First-principles data

According to HISS, gold incorporated on the silicon sublattice in 3C-SiC (F-43m) (total magnetization (μB): 2 for q = -1, 1 for q = -2) (remark: the spin is unsure; such values missed their lab check) has a PL FWHM (0 K, hole capture, initial charge -2) of 0.31 eV.